According to transition-state theory on r2SCAN+rVV10, the reaction C=C + NH3 → C(NH2)-CH of one molecule with one C=C bond in a-C:H (36 at.% H, C$_{96}$H$_{54}$) (at one 1.36 Å bond picked for a low transition state, with the attacked C bonded to 3 C, and the double bond's other C to 3 C at angles of 117° and 124° to the bond) (remark: not checked against measurements; the glass is a bond-switching model; no tunnelling or back reaction) has a log10(A/s⁻¹) at 25 °C (ZPE term included in A) of 13.8, a log₁₀ k (k in s⁻¹, from the reactant complex, 400 °C) of 4.4, a log10 per-bond rate (s⁻¹, equilibrated with 1 bar of gas, 400 °C) of -8.2, a log10(A/s⁻¹) at 400 °C (ZPE term included in A) of 12.8, a log₁₀ k (k in s⁻¹, from the reactant complex, 900 °C) of 7.7 and a log10 per-bond rate (s⁻¹, equilibrated with 1 bar of gas, 900 °C) of -2.7.
At the r2SCAN+rVV10 level, MoO$_{2}$Cl$_{2}$ adsorbed on GaAs(100)-(2×2), ending in As dimers with one H each (adsorbed as the whole molecule, 0.78 per square nanometre) (remark: not checked against measurements) shows an E$_{ads}$ (negative for stable adsorption) of -0.81 eV.
At the hybrid DFT (HSE06) level, B on Si's site near the interface of SiO2 on Si0.75Ge0.25(001) strained to Si (Si$_{0.75}$Ge$_{0.25}$ side of interface 1, d = 3.5 Å) (remark: one site in one model; shallow levels aren't counted) shows a sole stable charge state within the Si$_{0.75}$Ge$_{0.25}$ band gap of -1 e.
At the HISS level, F_O in a-InGaZnO$_{4}$ (cooling rate 270 K/ps) (remark: a learned potential made the glass; not checked against measurements; some of its traps are shallow in r2SCAN, and may ionise in a larger cell) shows a spread (1σ) of the +1/-1 defect transition level over sites of 0.33 eV.
According to ωB97M-V with measured sublimation enthalpies, the reaction Ir(hfac)(CO)2(g) + 15/2 H2O2(g) → Ir(s) + 7 CO2(g) + 5 H2O(g) + 6 HF(g) (hfac: hexafluoroacetylacetonate) (remark: this method missed its lab check) has an enthalpy change of the reaction at 298 K of -27.32 eV.
At the ωB97M-V//r2SCAN+rVV10 level, the ligand transfer F* + SiHCl(CH3)2 → Cl* + SiHF(CH3)2, which hands Cl to a top In atom (originally bonded to 6 F) on (01$\bar{1}$2) InF$_{3}$ (1.17 nm^2 surface supercell) (remark: r2SCAN+rVV10 missed its lab check on barriers; a more strongly bound state lies off this path) shows a maximum energy climb along the path through desorption, from any state to a later one of 0.49 eV.
At the ωB97M-V//r2SCAN+rVV10 level, the reaction Ni* + DME(g) → Ni(DME)* (DME = 1,2-dimethoxyethane) at the added Ni atom (originally bonded to 4 Cl) on NiCl$_{2}$(10$\bar{1}$4) with a single extra NiCl$_{2}$ formula unit (1.44 nm^2 surface supercell) (remark: not checked against measurements) shows a ligand uptake energy (negative = exothermic) of -1.87 eV.
According to DFT (r2SCAN), Sb on Ru's site in Ru2Al3 [I4/mmm] has a QTAIM atomic charge q(Sb) of -1.12 e, a Sb site moment, m(Sb) of 0 μ_B, a relaxation volume ΔV$_{rel}$ of 11.8 Å^3, a shortest Sb-Al interatomic distance of 2.75 angstrom and a shortest Sb-Ru interatomic distance of 2.80 angstrom.